Simulation summary

Au7In8Se16I (Pmm2)
functional: HSEsol
theoretical band gap: 0.94 eV

PbLu5Y6O18 (Pm)
functional: HSE06 hybrid DFT
theoretical band gap: 1.74 eV

orthorhombic Re4MnIr5 (Pmma)
functional: r2SCAN meta-GGA
shear modulus: 207 GPa
Young's modulus: 517 GPa

rhombohedral Ba2Pb2As2O (R-3m)
functional: vdW-DF3-opt2
volume: 28.6 Å³/atom

MnIn15Te7Se16I (Cm)
functional: r2SCAN+rVV10
bulk modulus: 18 GPa

trigonal Hf4Zr2PbSnB10 (P3m1)
functional: r2SCAN meta-GGA
magnetic moment: 0.00 μB/atom

rhombohedral ordered TlMg6Zn6Te6.5Se6.5 (R3)
functional: HSEsol
density: 4.80 g/cm³
energy above competing phases: 66 meV/atom

α-Bi2O3 (P21/c)
functional: DFT (PBEsol)
mean surface energy of the equilibrium shape: 0.40 J/m²
share of the equilibrium shape on its main form of face: 34 %
flatness of the equilibrium shape: 1.06
elongation of the equilibrium shape: 1.31
sphericity of the equilibrium shape: 0.90
formation energy of a 5 nm particle: -1.200 eV per atom

orthorhombic Cu2GeTe3 (Imm2)
functional: r2SCAN meta-GGA
magnetic moment: 0.00 μB/atom

monoclinic TlGa2(BO3)3 (C2/c)
functional: r2SCAN+rVV10
formation energy: -2.16 eV/atom

tetragonal SrAu2Zn9 (I4_1/amd)
functional: r2SCAN meta-GGA
theoretical band gap: 0.00 eV

tetragonal ordered Mg0.5Zn0.5O (P4/mmm)
functional: a fit to the RPA's screening (on r2SCAN's bands)
inverse range of the screening: 1.47 Å⁻¹